r2SCAN predicts that YGaO₂Se in No. 99 has a formation energy per atom of -2.49 eV per atom.
PBEsol predicts that SrHfF₆ in No. 225 (remark: doubtful: two programs disagree under PBEsol) has a formation energy per atom of -3.86 eV per atom.